Computed values

r²SCAN+U+rVV10 run on VBr3 in C2/c, #15 finished: density = 4.26 g cm⁻³, formation energy with respect to competing phases = 30 meV/atom; vs observed: VBr3 (R-3): density = 4.41 g/cm³ (X-ray density)
r2SCAN meta-GGA run on Na2MnF4 in Pbam, #55 finished: computed direct band gap = 3.14 eV